First-principles data

| Formula | System | Functional | Remark | Result |
|---|---|---|---|---|
| Ag(111)-supported Pd2 cluster | best structure from the search, no reaction with the substrate | r2SCAN+rVV10 | this method missed its lab check | per-atom dissociation energy of the supported cluster into isolated adatoms 0.21 eV; energy to remove one atom from the cluster as an isolated adatom 0.43 eV; binding energy per atom relative to free atoms (positive = bound) 3.28 eV |
| adsorbed Cu5 cluster on an α-cristobalite SiO$_{2}$(101) slab with areal densities of 2.4 nm⁻² for OSi(CH3)3 and 2.4 nm⁻² for OH | best structure from the search, no reaction with the substrate | rev-vdW-DF2 | the same calculation in r2SCAN+rVV10 missed its lab check; an atom lies within the surface; may include a change of the surface itself; includes the cost of raising sunken adatoms to the surface; a cluster changed between flat and heaped in this method; the flat form isn't level | per-atom dissociation energy of the supported cluster into isolated adatoms 1.46 eV |